DFT results

r2SCAN run on CsAlSe3 (space group Cc), +0.8% biaxial strain in the (001) plane (remark: without LO-TO splitting) finished: top optical phonon = 405 cm-1
r2SCAN run on Cs2Rb2Mg3CdP4 (space group Fmm2) (remark: doubtful) finished: hole mass (harmonic mean over directions) = 0.744 m_e
r2SCAN run on HfZr4S3Se7 (space group P3m1) (remark: doubtful: it includes the strain energy of another functional's geometry) finished: energy of formation = -1.64 eV/atom
HSE06 run on Ag2CuSn (space group P4/mmm) finished: density of states within about 0.2 eV of the Fermi level = 0.268 states/eV per atom, mean Fermi velocity = 12.25 10⁵ m/s
TPSS run on Ca3MgRh4N4 (space group I-42m) (remark: doubtful: it includes the strain energy of another functional's geometry) finished: energy of formation = -0.47 eV/atom
PBEsol run on ZnCd2HgS3Se (space group Pm) finished: mean electron mass = 0.06 m_e
PBEsol run on Nb5Ta (space group C2/m) finished: density of states within about 0.2 eV of the Fermi level = 1.447 states/eV per atom
PBEsol run on CdZn2Se2S (space group Cc) finished: volume = 23.0 Å³/atom